Formula; Space group; Method; Arithmetic mean of the Voigt and Reuss shear moduli [GPa]; Modulus of elasticity (Hill average) [GPa]; Γ-point frequency of the computational cell's topmost phonon branch [cm-1]; ΔH_mix relative to Al2Se2Te (I41md) and Al2S2Te (I41md) [meV per atom]; Hill-averaged Poisson ratio; Aggregate compressional wave velocity V_P [km/s]
Al4SeS3Te2; Cm; PET-OMAD-S+D3(BJ) (machine-learned potential); 21.46; 51.79; 477.4; 0.638; 0.206; 3.955